Computed values

Crystal & Space group & Case & Method & Result \\
\hline
Ba$_2$LaNbO$_6$ & C2/m & under biaxial strain of +2% in the (001) plane, other dimensions fixed & GGA-PBEsol & mean distance to the nearest neighbour 2.195 Å; shortest distance from Ba to its first shell of neighbours 2.719 Å; longest distance from Ba to its first shell of neighbours 2.870 Å \\
MnSb$_2$F$_{12}$ & - & isolated sheet, +1.5% in-plane uniaxial strain perpendicular to the shortest lattice vector, other dimensions fixed & r²SCAN & mean distance to the nearest neighbour 1.911 Å; height between the outermost atoms 7.340 Å; shortest distance from Mn to its first shell of neighbours 2.114 Å; longest distance from Mn to its first shell of neighbours 2.125 Å \\